{"formula": "bixbyite indium sesquioxide", "sg": "Ia-3, #206", "case": "technetium incorporated on the indium sublattice, charge +2, spin 1, on the In site with 6 O at a mean 2.19 Å, about C2 symmetry, nucleus: O with 1 Tc at 1.92 Å and 3 In at 2.31 to 2.36 Å, 1.92 Å from the atom with the most spin, mean of 2 alike", "xc": "r²SCAN on HSE06 geometries", "quadrupole coupling eQVzz/h of ¹⁷O [MHz]": 3.10, "net spin on the atom (in its Voronoi cell) [electrons]": 0.092}
{"formula": "interstitial hydrogen in amorphous indium magnesium oxide (In:Mg = 5:1)", "case": "charge +1, as a hydroxyl whose O is bonded to In at 2.08 Å, In at 2.11 Å, with the next O 1.51 Å from H", "xc": "DFT (r2SCAN)", "remark": "a learned potential made the glass; this method's wavenumbers just missed their lab check", "harmonic O-H stretch wavenumber [cm-1]": 2608, "O-H bond length [Å]": 1.022, "Bader charge of H [e]": 0.62}
{"formula": "ferroelectric lithium metatantalate", "sg": "R3c, #161", "case": "platinum interstitial", "xc": "DD-RSH-CAM", "remark": "a lower state may be missing; spin-orbit coupling matters here, and is left out; less sure for a partly filled d or f shell; a charge may not be stable; the carriers may be the host's own; the guest may have taken a host atom's site; this method missed its lab check", "transition level above valence band (+5/+4) [eV]": 1.29, "transition level below conduction band (+5/+4) [eV]": 5.25}
{"formula": "interfacial Li in the Cu(111)/N-TiN(111) coincidence interface (N-terminated TiN)", "case": "one solute atom per 0.66 nm², matched at 4:3 surface cells, rotated by 30°, TiN strained by -2.4% and -2.4%", "xc": "DFT (r2SCAN)", "remark": "this method missed its lab check; an idealized interface, with no sites tried inside the TiN", "Rice-Wang change in the work of separation per solute atom (negative if embrittling) (solute on the TiN fracture surface) [eV]": -1.92, "change in the work of separation per area (solute on the TiN fracture surface) [J/m²]": -0.46}
{"formula": "AlN(10-10), with one F on each top Al and one H on each top N", "case": "Cl atom (in BCl2; bonded to B; one of 2 alike) of reacted BCl3 (split into BCl2F (with F from the slab, with no bond to the surface) and Cl (on Al)), coverage 1.08 per nm²", "xc": "r²SCAN ΔSCF on r²SCAN+rVV10 geometries", "remark": "its lab check passed, but had no case like this; other products may be lower", "core-level Cl 2p3/2 binding energy (from the vacuum level of the adsorbate-free surface, calibrated to one measured line) [eV]": 206.42}
{"formula": "the aqueous cleavage of the Si-N bond of Si(NH2)3-NH2 (a cluster model of silicon nitride) by acid hydrolysis with H3O⁺", "case": "4 further explicit waters, etchant at 1 mol/L, associative path", "xc": "LC-ωPBE-D3(BJ)/SMD//B3LYP-D4", "remark": "this method missed its lab check; in ωB97M-V/SMD it lies below a neighboring minimum, so is no barrier from that side", "Gibbs energy of the second transition state relative to the separated reactants (H transfer, 25 °C) [kJ/mol]": -26.6, "Gibbs energy of the third transition state relative to the separated reactants (2 H transfers, 25 °C) [kJ/mol]": -21.1}
{"formula": "monocation [Fe(C8H4O4)(H2O)4]⁺ in water solution", "case": "octahedral, sextet, ligand bound by 2 carboxyl O; ligand, in any protonation state: phthalate", "xc": "B3LYP-D4/C-PCM with no outer waters", "shortest bond length from Fe to the ligand's carboxyl O [Å]": 1.904, "longest bond length from Fe to the ligand's carboxyl O [Å]": 1.912, "shortest bond length from Fe to water [Å]": 2.090, "longest bond length from Fe to water [Å]": 2.118}
{"formula": "amorphous SiO2 with 1.4 free OH per nm²", "case": "ligand transfer O* + COF2 → O-COF* + F*, which hands F to a top Si atom (originally bonded to 4 O), 1.45 nm² cell", "xc": "RPBE//r²SCAN+rVV10", "remark": "not checked against measurements; one patch of a glass that a learned potential made; the site is in a strained three-membered ring; the surface is metastable, as it has a lower form", "adsorption energy before reaction (negative if bound) [eV]": 0.08, "reaction energy (from the separated reactants to the product) [eV]": -1.41}
{"formula": "perovskite (BaTiO3)_8 cell with 1 O missing and Na occupying 2 of the Ba positions", "case": "lowest arrangement found, stress-free, space group Pm, pseudocubic axes a ≤ b ≤ c", "xc": "DFT (LDA)", "remark": "not checked against measurements", "lattice constant a [Å]": 3.883, "lattice constant b [Å]": 3.929, "lattice constant c [Å]": 3.952, "volume per formula unit [Å³]": 60.29, "mean bond angle at the anions that join octahedra [degrees]": 172.3, "largest deviation of a cell angle from 90° [degrees]": 0.1}
{"formula": "reaction Rh(acac)(cod)* + H* → Rh(cod)* + Hacac* on Rh(100)", "case": "Hacac: acetylacetone (enol), acac: acetylacetonate, cod: 1,5-cyclooctadiene", "xc": "r²SCAN+rVV10//rev-vdW-DF2", "remark": "the same calculation in rev-vdW-DF2 missed its lab check; the saddle is only one stage's, and another may be higher; DFT didn't follow the whole path", "activation barrier from the separately adsorbed reactants [eV]": 1.02}
{"formula": "reaction Ti(N(CH3)2)2Cl2* → Ti(CH3NCH2)(N(CH3)2)Cl2* + H* on Al-terminated γ-TiAl(110) precovered with 5.8 C2H5 per nm²", "case": "1.37 nm² cell", "xc": "harmonic transition-state theory on RPBE//rev-vdW-DF2", "remark": "the surface itself rearranges; may include a further rebuilding of the surface; may be too fast, as any rise to the separated fragments isn't counted", "log10 of the reaction probability per collision from the gas (300 °C, if the layer doesn't block it)": -31.2}
{"formula": "zinc-blende SiGe", "sg": "F-43m", "case": "Sb on Si's site next to interstitial O, an ordered alloy, charge -1, Cs symmetry, local vibrational mode: the 8th highest of 8, in a phonon gap", "xc": "DFT (r2SCAN)", "remark": "its lab check passed, but had no case like this", "harmonic wavenumber [cm-1]": 267, "harmonic wavenumber (¹⁸O in place of ¹⁶O at the defect's O) [cm-1]": 259}
{"formula": "HfS2(P-3m1):Cl_S 5.56%, 1.7×10²¹ cm⁻³", "case": "bulk layered crystal, periodic array of neutral dopants, at the undoped r2SCAN+rVV10 lattice, no spin-orbit coupling", "xc": "TASK on r²SCAN+rVV10 geometries", "remark": "not checked against measurements", "Fermi level above the conduction band edge (undoped host with as many electrons in jellium) [eV]": 0.189}
{"formula": "C2H4/θ-TaN(0001), bare Ta termination", "case": "coverage 1.12 per nm², intact", "xc": "vdW-DF2", "remark": "the surface is metastable, as it has a lower form", "shortest bond from adsorbate C to surface Ta [Å]": 2.34}
{"formula": "hexagonal wurtzite ZnO(0001) surface hydroxylated with 5.6 bridge-bonded OH per nm²", "case": "reaction O-Ga(NMe2)2* + H2O → O-Ga(NMe2)(OH)* + HNMe2 (co-reactant's ligand exchange; following O-H* + Ga(NMe2)3 → O-Ga(NMe2)2* + HNMe2; the grafted Ga is bonded to one O and one OH of the surface), 1.08 nm² cell", "xc": "RPBE//r²SCAN+rVV10", "remark": "not checked against measurements; the polar slab has an unscreened field", "adsorption energy before reaction (negative if bound) [eV]": -0.67, "reaction energy (from the separated reactants to the separated products) [eV]": -0.58, "reaction energy (from the separated reactants to the adsorbed products, before desorption) [eV]": 0.09, "desorption energy of the gaseous product [eV]": -0.67}
{"formula": "amorphous mixed oxide of indium, gallium and zinc in the atomic proportions 1:3:6", "case": "Ga atom (bonded to 4 O at 1.82 to 1.86 Å), defect-free, quenched sample 6", "xc": "DFT (r2SCAN)", "remark": "such values missed their lab check; a learned potential made the glass", "quadrupole coupling C_Q of ⁷¹Ga [MHz]": 14.4, "field-gradient asymmetry η": 0.22}